First-principles data

compound, symmetry, method, remark, r52 Pockels coefficient [pm/V], r32 Pockels coefficient [pm/V]
BiAl(BO3)2, C2, DFT (r2SCAN), signs depend on the cell's orientation, 1.49, -1.27